Computed values

Ti4CrSb2 in #140
functional: r²SCAN
θCW: 86 K

Eu3ThAl8 in #160
functional: r2SCAN+U
θCW: 40 K

Ca2EuI6 in #12
functional: r2SCAN+U
θCW: 2.7 K

LaCr2C2 in Fddd
functional: r²SCAN
remark: With all its spins parallel, the crystal lies 33 meV per spin above this order in r2SCAN, which is far more than in the model. So its spins don't follow the model, and none of these values can be relied on
θCW: 1010 K